With MACE-MPA-0 (machine-learned potential), we obtain for the (110) surface of TiCo2Al3 [P4/mmm] (9.9 Å film) a surface energy σ of 1.90 J m⁻².